Within DFT (r2SCAN), rhombohedral Ca2 Ir3 Np1 in R-3m is found to have an interband ε2 at 3 eV of 20 and an interband ε2 at 5 eV of 9.2.
tetragonal Pt2 Ti1 V5 in P-4m2 was studied in DFT (r2SCAN), where its crystallographic density Dx equals 10.2 g/cm3.
C13H12N4O in P21 was studied in r2SCAN+rVV10, where its average electron effective mass equals 7.00 mₑ.
Within DFT (r2SCAN), tetragonal Mo4 Nb3 in I4/mmm is found to have a density of electronic states at εF of 0.54 per eV per atom.
Within DFT (r2SCAN), orthorhombic Al1 Rh1 Ru1 Y2 in Imm2 is found to have a Vzz at the Rh nucleus of -16.3 ×10²¹ V/m², a rhodium electric field gradient (EFG) asymmetry parameter of 0.49, a Vzz at the Al nucleus of 4.15 ×10²¹ V/m², an aluminum electric field gradient (EFG) asymmetry parameter of 0.52, an Al quadrupolar coupling magnitude of 14.7 MHz and a highest Al NQR frequency of 4.21 MHz.
tetragonal Sc1 Si1 Sr1 in P4/nmm was studied in DFT (r2SCAN), where its density of electronic states at εF equals 0.12 per eV per atom.
Within DFT (r2SCAN), tetragonal Ba1 Lu2 O5 Pd1 in P4/mbm is found to have an E_form of -2.92 eV per atom.
orthorhombic In5 La2 Pt4 in Fmmm was studied in DFT (r2SCAN), where its first-neighbor distance r(Pt–In) equals 2.69 Å and its first-neighbor distance r(La–Pt) equals 3.28 Å.
tetragonal Co1 Ge2 La1 Ni1 in I-4m2 was studied in DFT (r2SCAN), where its Vzz at the La nucleus equals -2.68 ×10²¹ V/m², its lanthanum electric field gradient (EFG) asymmetry parameter equals 0.00, its La quadrupolar coupling magnitude equals 13.3 MHz, its highest La NQR frequency equals 2.86 MHz, its Vzz at the Co nucleus equals -2.86 ×10²¹ V/m² and its cobalt electric field gradient (EFG) asymmetry parameter equals 0.00.
Within DFT (r2SCAN), tetragonal Ca1 Ga3 Pd4 Sr2 in P-4m2 is found to have a Sr 4d partial density of states at the Fermi level per eV per Sr atom of 0.43, a Ca 3d partial density of states at the Fermi level per eV per Ca atom of 0.36, a Pd 4d partial density of states at the Fermi level per eV per Pd atom of 0.24, a Ga 4s partial density of states at the Fermi level per eV per Ga atom of 0.062 and a Ga 4p partial density of states at the Fermi level per eV per Ga atom of 0.75.
Within r2SCAN+rVV10, C26H6F4N4S4 in P-1 is found to have a C 2p electron count per atom (filled states) of 2.5, an occupied C 2p band centre relative to the VBM of -5.58 eV, a H 1s electron count per atom (filled states) of 0.7, an occupied H 1s band centre relative to the VBM of -6.68 eV, a N 2p electron count per atom (filled states) of 3.5 and an occupied N 2p band centre relative to the VBM of -3.96 eV.
Within DFT (r2SCAN), tetragonal Fe1 Ni9 Ti2 in P4/mmm is found to have a calculated band gap of 0.00 eV.
Within DFT (r2SCAN), tetragonal La2 Mg3 Sr1 in P4/mmm is found to have a C_abs/V of a small sphere in water (400–700 nm) of 24 μm²/μm³ and a C_abs/V of a small sphere in water (700–1350 nm) of 6.1 μm²/μm³.
triclinic C6H7Cl2N in P-1 was studied in r2SCAN+rVV10, where its first-neighbor distance r(H–N) equals 1.04 Å, its first-neighbor distance r(C–H) equals 1.08 Å, its minimum C–C interatomic distance equals 1.37 Å, its first-neighbor distance r(C–Cl) equals 1.79 Å and its first-neighbor distance r(H–Cl) equals 2.30 Å.
Cs2Li2TiO4 in P-1 was studied in DFT (r2SCAN), where its Vzz at the Ti nucleus equals 4.10 ×10²¹ V/m², its titanium electric field gradient (EFG) asymmetry parameter equals 0.54, its Ti quadrupolar coupling magnitude equals 24.5 MHz and its highest Ti NQR frequency equals 5.09 MHz.
Within r2SCAN+U, CuMgMn3O8 in Cm is found to have a shear modulus μ of 55.7 GPa, an E of 147 GPa, a Poisson coefficient of 0.32, a crystallographic density Dx of 4.51 g/cm3, a bulk modulus of 133 GPa and an elastic anisotropy (universal index) of 1.4.
triclinic Bi1 Cu1 O8 W2 in P-1 was studied in r2SCAN shifted to the HSE06 gap, where its static refractive index n(0) equals 2.37, its ε∞ equals 5.63, its index of refraction at 589 nm equals 2.56, its birefringence in the long-wavelength limit equals 0.336, its birefringence at a wavelength of 589 nm equals 0.486 and its optical absorption edge at 1 μm⁻¹ (direct transitions only) equals 2.56 eV.
monoclinic Co2 Fe1 Ti8 in C2/m was studied in DFT (r2SCAN), where its ε′(633 nm) equals 8.6 and its imaginary permittivity ε″ at 633 nm equals 28.
Within r2SCAN+U, monoclinic O7 P2 V2 in C2/m is found to have a B0 of 135 GPa.
Within r2SCAN+U, tetragonal F8 Na3 U1 in I4/mmm is found to have a Bader volume averaged over Na sites of 8.0 Å^3, a Bader volume averaged over U sites of 14.3 Å^3 and a Bader volume averaged over F sites of 14.7 Å^3.
Within DFT (r2SCAN), tetragonal Cu4 Mg5 Pd1 in P4/mmm is found to have a plasma frequency ωp of 7.64 eV, a Fermi velocity vF (rms) of 10.7 ×10⁵ m/s, a product of electrical resistivity ρ and carrier mean free path λ of 9.31 ×10⁻¹⁶ Ω m², a minimum plasma frequency of 7.29 eV, a Drude plasma energy (maximum over directions) of 7.81 eV and a ρλ product along the best axis of 8.66 ×10⁻¹⁶ Ω m².
Within DFT (r2SCAN), monoclinic Ir5 Ru1 Zr6 in P2/m is found to have a DOS at EF with SOC of 0.60 per eV per atom and an E_coh with spin-orbit coupling of 6.81 eV per atom.
tetragonal Ca2 Ga4 Ir1 Ni3 in P-4m2 was studied in DFT (r2SCAN), where its B0 equals 105 GPa.
Within r2SCAN+U, Ba4CuIr2O9 in P1 is found to have an O 2p electron count per atom (filled states) of 5.1 and an occupied O 2p band centre relative to the VBM of -3.55 eV.